- pyrite-type silicon diarsenide, As and Si on each other's sites, charge: 0: r²SCAN site-exchange energy for two neighboring atoms 1.26 eV
- wurtzite ZnO [P63mc], N on O's site next to S on O's site: PBE0 (remark: N_O–S_O can rearrange into a lower defect; the host may rearrange around N_O(+3)) pairing energy ($\mathrm{N_{O}}$[3+] + $\mathrm{S_{O}}$[0] -> ($\mathrm{N_{O}}$-$\mathrm{S_{O}}$)[3+], positive if bound) 0.70 eV
- galena (PbS) [Fm-3m], neutral Pb vacancy, Pb-rich: r²SCAN+rVV10 formation energy 1.93 eV
- Ba3(BO3)As [P63/mmc], K on Ba's site, site 4f at 1/3 2/3 0.6: HSE (remark: further charges may be stable) (0/-) CTL above the VBM 0.05 eV, (0/-) CTL below the CBM 2.25 eV